{"compound": "SiH2Br2 adsorbed on W(110)", "method": "rev-vdW-DF2", "remark": "some starts fell apart, so it may be short-lived", "shortest Br-W distance (adsorbate Br, surface W) [Å]": 3.02, "shortest Si-W distance (adsorbate Si, surface W) [Å]": 2.48, "shortest H-W distance (adsorbate H, surface W) [Å]": 1.84, "intramolecular Br–Si bond length of the adsorbed species [Å]": 2.34, "intramolecular Si–H bond length of the adsorbed species [Å]": 1.72}